| compound | case | functional | remark | result |
|---|---|---|---|---|
| OH-terminated α-cristobalite SiO$_2$(101) with 4.9 OH nm⁻² as single silanols | reaction O-InEt2* + H2O → O-InEt(OH)* + C2H6 (co-reactant's ligand exchange; following O-H* + InEt3 → O-InEt2* + C2H6; the grafted In is bonded to one O and one OH of the surface), calculated in a cell of 1.63 square nanometers | HSE06-D3(BJ)//r2SCAN+rVV10 with a CCSD(T) cluster correction | r2SCAN+rVV10 missed its lab check on barriers | transition-state energy above the adsorbed reactants 1.32 eV; barrier height measured from the separated reactants 0.58 eV; reverse barrier height measured from the adsorbed product state 1.21 eV |
| the reaction N2O* → NO* + N* on Ir(111) precovered with 3.1 acac per nm² | 1.61 nm² cell, acac: acetylacetonate | RPBE//rev-vdW-DF2 | not checked against measurements; an adsorbed state may be short-lived; the layer rearranges into a lower form than its reference; the layer has a lower arrangement that the search missed; the search may have missed a lower arrangement of the layer | energy of reaction with all species adsorbed separately -0.72 eV |
| hydroxylated m-HfO$_2$(001) surface at a bridging OH coverage of 7.6 nm⁻² | band of the O-H stretch of OH bonded to two Hf (the higher in wavenumber of 2 such; one mode per cell) at the reacting site after the step O-H* + O-MoO2Cl* → (O)2MoO2* + HCl (earlier: MoO2Cl2 binds at O-H and loses Cl as HCl), cell covering 1.1 square nanometres | GGA-PBEsol | the product may have lower forms | mean bond length ⟨r⟩ of the stretching bonds 0.969 Å |